At the HSE06 (partly with r2SCAN force constants) + T-matrix and Boltzmann transport level, a K dopant on a C site in 4H-SiC (P6_3mc, #186) (4H phase, h site of the C sublattice, +1 charge state, spin moment 2 μB, excluding scattering by free carriers, isotropic average) (remark: the same calculation in r2SCAN missed its lab check on dopants that give free carriers; the defect's scattering is probably a little low; leaves out scattering by the defect's spin or reorientation; rough, as it's largely extrapolated to long waves; from a small supercell, whose images affect the defect strongly) shows a lattice thermal conductivity at 300 K for a defect concentration of 1 × 10²¹ cm⁻³ of 70.1 W/m-K.
At the r2SCAN molecular dynamics level, one impact of a neutral 25 eV Ar atom on β-phase Si3N4(0001) with Si–H at 6.0 per nm² and NH at 6.0 per nm² (normal incidence, aimed 0.1 Å from the highest Si atom, on a line passing 0.90 Å from an H 1.0 Å above the top and 0.10 Å from an Si 0.1 Å below the top, slab at 0 K, depths below the host's highest atom, negative above it) (remark: one trajectory, not a mean) shows a total kinetic energy of the slab atoms after 1.2 fs of 0.00 eV, a total kinetic energy of the slab atoms after 7.1 fs of 0.01 eV, a total kinetic energy of the slab atoms after 13 fs of 0.18 eV, a total kinetic energy of the slab atoms after 18.9 fs of 0.88 eV, a total kinetic energy of the slab atoms after 26.3 fs of 2.50 eV and a total kinetic energy of the slab atoms after 28.4 fs of 5.21 eV.
According to ωB97M-V//r2SCAN+rVV10, MeOH adsorbed on bare Si(111), with adatoms and rest atoms (2×2) (intact molecule, surface coverage 0.65 nm^-2) (remark: the same calculation in r2SCAN+rVV10 missed its lab check) has a binding energy to the surface (negative if bound) of -0.73 eV.
At the transition-state theory on r2SCAN+rVV10 with PBEsol's prefactor level, a stepped V(110) surface with a single Au adatom at a close-packed step (remark: this method missed its lab check on barriers; the prefactor is assumed, and may be tenfold off) shows a per-path rate constant for interlayer exchange down the step at 25 °C of 2.8e+07 s⁻¹, a per-path rate constant for interlayer exchange down the step at 100 °C of 2.3e+08 s⁻¹, a per-path rate constant for interlayer exchange down the step at 250 °C of 2.6e+09 s⁻¹ and a per-path rate constant for interlayer exchange down the step at 400 °C of 9.8e+09 s⁻¹.
According to TASK on r2SCAN+rVV10 geometries, the short-circuited CoSi2/o-Hf0.5Zr0.5O2/CoSi2 heterostructure (polar Pca2_1 phase, Si-terminated electrodes, all layers (001)-oriented) (8 cation planes thick, ordered alloy, fluorite-type CoSi2 strained to fit the film, abrupt single-domain model, polarization counted from cubic fluorite, with 1/2 O removed for each outermost cation at its top interface) (remark: not checked against measurements; the electrode is strained by up to 5.1%) has a difference in average electron barrier height of the two interfaces (polarization up minus down) of -0.35 eV.
According to G0W0@ωB97X-D3(BJ)//ωB97X-D3(BJ), gaseous BMe2(OiPr) (name: isopropoxydimethylborane) has an ionisation energy of occupied level 7, counted from the highest, degenerate levels grouped of 14.4 eV, an ionisation energy of occupied level 8, counted from the highest, degenerate levels grouped of 14.7 eV, an ionisation energy of occupied level 9, counted from the highest, degenerate levels grouped of 15.3 eV, an ionisation energy of occupied level 10, counted from the highest, degenerate levels grouped of 15.8 eV, an ionisation energy of occupied level 11, counted from the highest, degenerate levels grouped of 17.7 eV and an ionisation energy of occupied level 12, counted from the highest, degenerate levels grouped of 19.8 eV.
According to PBEsol ΔSCF on r2SCAN+rVV10 geometries, a surface Hf atom (bonded to 6 O, and to C of the adsorbate; 1.1 Å below the adsorbate-free surface's top heavy atom) beside reacted AlMe2(OiPr) (split into C4H10AlO (on Hf and O) and CH3 (on Hf)) on pristine monoclinic HfO2(001) (surface concentration Γ = 0.95 nm⁻²) (remark: its lab check passed, but had no case like this; the surface is metastable, as it has a lower form; other products may be lower; less sure for a transition metal in a compound) has a ΔBE(Hf 4f7/2) vs. the substrate peak of -0.10 eV.
According to rev-vdW-DF2//r2SCAN+rVV10, the ligand transfer F* + SiCl3(CH3) → Cl* + SiFCl2(CH3), which hands Cl to a top Mg atom (originally bonded to 5 F) on MgF2(110) (A = 1.58 nm² per surface cell) (remark: not checked against measurements; the ligand ends on another atom) has a ΔE_rxn from the most strongly bound state found to the separated products of 0.97 eV.
At the DD-RSH-CAM level, a Cd dopant on a Ge site in cristobalite-like GeSe2 (I-42d, #122) shows a (0/2−) CTL above the VBM of 1.33 eV and a (0/2−) CTL below the CBM of 1.52 eV.
According to rev-vdW-DF2, the reaction Ru(MeCp)2* → Ru(MeCp)* + (MeCp)* on Ru(0001) precovered with 7.5 CO per nm² (lateral cell area: 1.59 nm²) (remark: this method missed its lab check on clean surfaces' barriers) has an Ea from the adsorbed reactant of 1.46 eV.
At the HSE06 on r2SCAN geometries level, a Ga atom (bonded to 4 O; 3.03 Å from the defect) at an O vacancy holding two H (charge +2; as one H on metal and a hydroxyl; the missing O was bonded to 1 In and 2 Ga; nearest metals Ga at 1.8 Å, Ga at 1.9 Å, In at 2.3 Å, Ga at 3.1 Å and Ga at 3.3 Å) in amorphous In-Ga oxide (In:Ga = 1:5) (remark: such values missed their lab check; a learned potential made the glass; the sign means little, as η is near 1) shows a ⁷¹Ga quadrupolar coupling constant C_Q of -18.9 MHz.
At the harmonic transition-state theory on optB88-vdW//rev-vdW-DF2 level, the reaction AlH3(N(CH3)3)* → AlH3* + N(CH3)3* on Al-terminated γ-TiAl(110) precovered with 17.5 Al per nm² (lateral cell area: 1.37 nm²) (remark: the same calculation in rev-vdW-DF2 missed its lab check on clean surfaces' barriers; may be too fast, as any rise to the separated fragments isn't counted) shows a log10(kf/s⁻¹) at 200 °C of 4.7, a log10(kf/s⁻¹) at 300 °C of 6.2, a log10(kf/s⁻¹) at 400 °C of 7.3 and a log10 of the reactive sticking coefficient at 300 °C of -0.6.
At the CCSD(T) with measured sublimation enthalpies level, the reaction Ni(tmeda)Cl2(g) + HCHO(g) → Ni(s) + tmeda(g) + CO(g) + 2 HCl(g) (tmeda: tetramethylethylenediamine) shows a reaction enthalpy at 298 K of 1.47 eV.
At the RPBE//rev-vdW-DF2 level, SiI2OH* dissociation to SiI2* and OH* on the silicon-terminated hexagonal MoSi2(10-11) surface (remark: not checked against measurements; the surface itself rearranges) shows a reaction energy with each species adsorbed separately of -0.22 eV.
According to rev-vdW-DF2, the reaction CHC(O)O* + O* → CC(O)O* + OH* on the Ir(100) surface (remark: this method missed its lab check) has an ETS − EIS, with the reactants adsorbed separately as the initial state of 0.73 eV.
At the hybrid DFT (HSE06) level, a Co dopant on a Nb site in rhombohedral LiNbO3 (R3c, #161) (remark: this charge state isn't settled) shows a closest cobalt–oxygen distance, charge state +6 of 1.67 angstrom, a distance of the Co atom from the lattice site, charge +6 of 0.87 angstrom, a closest cobalt–oxygen distance, charge state +5 of 1.74 angstrom, a distance of the Co atom from the lattice site, charge +5 of 0.79 angstrom, a closest cobalt–oxygen distance, charge state +4 of 1.73 angstrom and a distance of the Co atom from the lattice site, charge +4 of 0.76 angstrom.
According to HSE06 on r2SCAN geometries, a Zn atom (bonded to 4 O; 2.97 Å from the defect) at an O vacancy with one H 2.8 Å away (charge -1; as H on metal; the missing O was bonded to 2 In and 1 Zn; the metals nearest to the vacant site are In at 1.8 Å, Zn at 1.9 Å, In at 2.5 Å, Zn at 2.7 Å and In at 3.6 Å) in amorphous In-Zn oxide (In:Zn = 5:1) (remark: such values missed their lab check; a learned potential made the glass; it may ionize in a larger cell; metals trap two of the electrons, and in HSE06 such forms are almost never as stable as charge +1) has a ⁶⁷Zn quadrupole coupling constant (C_Q) of 19.0 MHz.
According to ωB97X-D3(BJ), the vapor-phase conversion of SiBr4 and SiH2Cl2 into SiHBr3 and SiHBrCl2 by exchange of ligands has a d(Si-Br) for the reacting bond of reactant 1 of 2.18 angstrom, a first-reactant Mayer bond order for the Si–Br bond that undergoes reaction of 1.26, a Hirshfeld charge of Si in the first reactant of 0.25 e, a d(Si–H) of the reacting bond in the second reactant of 1.47 angstrom, a MBO of the reacting Si–H bond in reactant 2 of 0.94 and a Si Hirshfeld charge (reactant 2) of 0.35 e.
At the DFT (r2SCAN) level, LuAlSi (Cmcm, #63) (remark: not checked against measurements) shows a Si-s fraction of the projected DOS at the Fermi energy of 3 %, a Si p-orbital share of the PDOS at EF of 26 % and a percentage Si d character of the projected density of states at the Fermi level of 1 %.
At the r2SCAN-D4/SMD//B3LYP-D4 with no outer waters level, the aqueous conversion of [WO2(C2H3O2)(OH)(H2O)2] (distorted octahedral, singlet, ligand bound by 1 carboxyl O) to [WO2(C2H4O2)(OH)2(H2O)] (octahedral, singlet, ligand bound by 1 carboxyl O, protonated at carboxyl O) (balanced by liquid water; ligand, in any protonation state: acetate) (remark: not checked against measurements) shows a standard Gibbs energy change (ΔG°, 25 °C) of -7.2 kJ mol⁻¹.
According to DFT (r2SCAN), Ti on Al's site next to interstitial H in wurtzite AlN (P63mc) (net spin 1 μB at charge +1 and 0 μB at charge 0, in a metastable form at charge +1) (remark: one charge is never the lowest (negative U)) has a generalized coordinate change ΔQ, charge states +1/0 of 1.24 amu^½ Å and a maximum atomic displacement between charge states +1 and 0 of 0.21 angstrom.
At the PBE0-D3(BJ)//ωB97X-D3(BJ) level, the vapor-phase conversion of NbI5 and Al(C2H5)3 into Nb(C2H5)I4 and Al(C2H5)2I by exchange of ligands (remark: not checked against measurements; one step's saddle wasn't found in DFT) shows a ΔHTS (298 K, singlet, step 1 of 2, vs. separated reactants) of -30.1 kJ mol⁻¹.
According to DD-RSH-CAM, a Sn dopant on a P site in Ga3AlP4 (P-43m, #215) (chemically ordered alloy) (remark: this method missed its lab check) has a most positive stable charge of 1 e and a minimum stable charge state of -1 e.
At the DFT (r2SCAN) level, vacancy-mediated Os diffusion in PtAl2 (Fm-3m, #225) (replacing aluminum, with an aluminum-site vacancy as its partner) (remark: this method missed its lab check) shows a Q at fixed vacancy concentration of 1.73 eV.
At the r2SCAN + Kubo-Greenwood on PBEsol geometries level, randomly placed Hf vacancies in Hf2Si (I4/mcm) (6.2 per 100 lattice sites, or 9% of the Hf sites, atoms at rest, averaged over directions) (remark: not fully relaxed) shows a residual (zero-temperature) resistivity of 154 μΩ cm and a residual resistivity per unit defect concentration of 25 μΩ cm per % of sites.
At the optB88-vdW//rev-vdW-DF2 level, F elimination from adsorbed ZrF3 to adsorbed ZrF2 on Si-terminated ZrSi2(021) (lattice axes c < a < b) (remark: the same calculation in rev-vdW-DF2 missed its lab check) shows an Ea from the adsorbed reactant of 0.97 eV.
At the level of a collision-limit estimate on r2SCAN-D4//PBE0-D3(BJ), the gas-phase reaction Hf(SiMe3)(OMe)3 → Hf(OMe)3 + SiMe3 (remark: not checked against measurements) shows a log10(k∞,max/s⁻¹) at 200 °C of -7.3, a log10(k∞,max/s⁻¹) at 300 °C of -2.6 and a log10(k∞,max/s⁻¹) at 400 °C of 0.7.
At the hybrid DFT (HSE06) level, a V_O–La complex (2 La in place of 2 Hf adjacent to the vacancy) near the HfO2/InGaZnO4 interface (both amorphous) (a-HfO2 side of interface 1, d = 5.7 Å) (remark: one site in one model; shallow levels aren't counted) shows a most stable defect charge state with the Fermi energy at the amorphous InGaZnO4 valence-band edge of 2 e and a stable charge state with the Fermi level at the conduction band minimum of a-InGaZnO4 of 0.00 e.
According to RPBE//rev-vdW-DF2, *CH3CH2OH → *CH2CH2OH + *H on PF3*-precovered Mo(110), 3.6 PF3* nm⁻² (lateral cell area: 1.12 nm²) (remark: any barrier to entering the layer is left out) has a transition-state level on the energy profile, with the gas-phase reactant as zero of 0.69 eV.
According to DFT (LDA), wurtzite-structure AlN with 6.25% cation-site occupancy by silicon and 2.08% charge-compensating metal-site vacancies ((0001) film, -1% biaxial strain, one Al44Si3N48 SQS, lowest-barrier unconstrained switching path found, 48 f.u.) (remark: not checked against measurements) has an activation barrier for ferroelectric switching of 73.7 meV per formula unit.
At the DD-RSH-CAM level, an Ar interstitial in FeSi-type RuSi (P2_13, #198) shows a closest argon–ruthenium distance, charge state +2 of 2.16 angstrom, a closest argon–ruthenium distance, charge state +1 of 2.17 angstrom and a closest argon–ruthenium distance, charge state 0 of 2.15 angstrom.
According to PBEsol ΔSCF on r2SCAN+rVV10 geometries, a Sn atom (in C4H13N2OSn; bonded to 2 N and O, and to 3 O of the surface) of the adsorbed product of the step O-Sn(NMe2)3* + H2O → O-Sn(NMe2)2(OH)* + HNMe2 (earlier: Sn(NMe2)4 binds at O-H and loses NMe2 as HNMe2) on hydroxylated β-Ga2O3(010) surface with 5.8 terminal and 5.8 bridging OH groups per nm² (surface concentration Γ = 0.73 nm⁻²) (remark: not checked against measurements; the product may have lower forms) has a Sn 3d5/2 XPS shift relative to Sn bonded to 4 N in tetrakis(dimethylamido)tin vapor of 0.07 eV.